Computed values

Crystal	Space group	System	Theory	Remark	Result	expt.
AlCo$_2$Ti	P4/mmm	-	MACE-MPA-0 (machine-learned potential)	without LO-TO splitting	highest Γ-point phonon frequency 367 cm-1	-
VTiTa$_2$O$_8$	Imm2	-	PET-OMat-S (machine-learned potential)	-	bulk modulus B$_0$ 194 GPa	-
MnFe2Ni9	P4/mmm	-	PBEsol	-	cell volume per atom 10.7 Å³/atom	-
Re$_2$Se$_4$Cl$_5$	P1	-	r2SCAN+rVV10	-	maximum local spin moment 0.936 μ_B	-
ordered Ga$_{0.5}$Sc$_{0.5}$N	P3m1	on the lattice of GaAlN2	HSE06	-	calculated direct band gap 4.515 eV	-
AlInMg$_3$O$_6$	R3m	at 10 GPa	PBEsol	-	a-axis length 3.253 angstrom; lattice parameter c 40.07 angstrom; mass per unit volume 4.216 g/cm³; mean nearest-neighbour distance 1.935 angstrom; mean bond length between the Mg site and its 4 nearest neighbours 1.943 angstrom	-
CuZnSe2	R3m	-2% biaxial strain in the (0001) plane	PBE	-	cell volume per atom 21.7 Å³/atom	-
AlGa$_2$P$_3$	P3m1	-	PET-MAD-S 1.6 (machine-learned potential)	-	cell volume per atom 20.3 Å³/atom	-
VTaSe$_5$	I4mm	at 4.5 GPa	PBE	-	net magnetic moment μ 0.00 μB per atom	-
ordered Sn$_{0.25}$Si$_{0.25}$Ge$_{0.5}$	P3m1	-2.4% uniaxial strain along [11-20]	PBE	-	strain averaged over the two transverse directions 0.546 %	-
ReMoS$_4$	P$\bar{6}$m2	-	PBE+D3(BJ)	-	cell volume per atom 17.0 Å³/atom	-
PrYO2F2	R3m	-	SevenNet-0 (machine-learned potential)	-	elastic stiffness constant C$_{44}$ 62.41 GPa; ν$_{VRH}$ 0.300; longitudinal sound velocity v$_l$ (polycrystalline) 5.768 km/s; isotropic aggregate V$_S$ 3.082 km/s; Debye temperature Θ$_D$ from the average sound velocity 419.5 K	-
VInO$_4$	P$\bar{4}$2$_1$m	-	r2SCAN	-	calculated direct band gap 1.390 eV	-
Sn$_3$HfO$_8$	I$\bar{4}$2m	-	HSE06	-	calculated bandgap 3.28 eV	-
Ge$_4$SnSiN$_8$	R3m	+1% biaxial strain in the (0001) plane, other dimensions held	r2SCAN	doubtful: the result may have an error that comes from the set-up or the analysis	electron effective mass m* 0.30 mₑ	-
As$_2$Te$_3$	-	two-dimensional crystal	r2SCAN	-	electron affinity χ 4.24 eV	-
Al$_3$Co	Pm$\bar{3}$m	+1.2% uniaxial strain along [111]	PBEsol	-	mean density of states in a window of roughly ±0.2 eV centred on E$_F$ 0.377 states/eV per atom; average v$_F$ 5.465 10⁵ m/s; energy relative to the unstrained structure 0.982 meV per atom; stress along the uniaxial loading direction (positive for tension) 1.960 GPa	-
PtCoOSe	R3m	-	PBE	-	average v$_F$ 3.152 10⁵ m/s	-
antifluorite Na$_2$O	-	+1.5% shear strain between [001] and [110]	r2SCAN+D3(BJ)	-	electron effective mass m* 0.37 mₑ	-
BiMn	P6$_3$/mmc	-	PBEsol	-	a-axis length 4.212 angstrom; lattice parameter c 5.633 angstrom; mass per unit volume 10.13 g/cm³; mean nearest-neighbour distance 2.810 angstrom; minimum first-shell coordination distance d$_{min}$ of Mn 2.810 angstrom; d$_{max}$ from Mn to its first coordination shell 2.816 angstrom	a = 4.26, c = 6.08 Å (NiAs type), density 9040 kg/m³ (NiAs type)
Cd4S3Se	C2/m	-1.5% biaxial strain in the (001) plane	PBE	-	cell volume per atom 21.2 Å³/atom	-
AlVO2Se2	P-6m2	-	PBE+D3(BJ)	-	cell volume per atom 14.6 Å³/atom	-
TaNbS2Se2	-	sheet, -2% uniaxial strain along a shortest lattice vector	PET-OMat-S (machine-learned potential)	-	energy relative to the unstrained structure 3.043 meV per atom; in-plane uniaxial stress (+ tensile, − compressive) -1.472 N/m	-
γ-BeLi$_2$SiO$_4$	-	-	PBEsol	-	a-axis length 6.859 angstrom; b lattice parameter 6.921 angstrom; lattice parameter c 6.115 angstrom; mass per unit volume 2.631 g/cm³; mean nearest-neighbour distance 1.710 angstrom; minimum first-shell coordination distance d$_{min}$ of Si 1.636 angstrom	BeLi2SiO4 (liberite, Pc): density 2.69 g/cm³